{"formula": "Pb2ZrTiO6", "sg": "P4/mmm", "xc": "AM05", "lowest q = 0 optical phonon frequency ν_opt (minus sign if imaginary) [cm-1]": -219.4}